Calculated properties

Crystal	System	Functional	Remark	Bond length Si-Cl [Å]	Bond length Si-Si [Å]	Shortest bond length Si-Ge [Å]	Longest bond length Si-Ge [Å]
Si0.5Ge0.5(100)-(2×1), with one Cl on each dimer atom	surface Si atom (bonded to Cl, Si and 2 Ge; 2.1 Å below the surface's top heavy atom; one of 2 alike)	r2SCAN+rVV10	one random arrangement of the alloy	2.05	2.35	2.39	2.46